Calculated properties

Crystal  Space group  System  Method  Result
Fe3Al4  I4/mmm, no. 139  osmium incorporated on the iron sublattice (OsFe) (9-fold site), 1 out of 15  MACE-MPA-0 (machine-learned potential)  substitution energy 0.0 eV
V2Ni3PtSi6  Fmm2  -  DFT (r2SCAN)  energy of formation -0.4 eV per atom
CoPt8  I4/mmm  -  hybrid DFT (HSE06)  net moment 0.6 μB per atom
SnHfSi2O7  C2  B substituting for Si, 25% B  DFT (PBEsol)  calculated widest gap near the Fermi level 2.146 eV; calculated gap between filled and empty levels 0.000 eV
SrMgAl3Si  P3m1  -  vdW-DF2  energy of formation -0.2 eV per atom
barium copper sulfur fluoride  -  (100)-oriented film, approximately 8 Å thick, with Cl on the outermost F sites  N12-SX  ionization potential 5.1 eV
RbAgHgTe2  C2/m, no. 12  -  hybrid DFT (HSE06)  mean electron mass 0.16 electron masses
Ti2Au  I4/mmm  (001) surface, 5.6 Å film  HSE03  calculated band gap 0.0 eV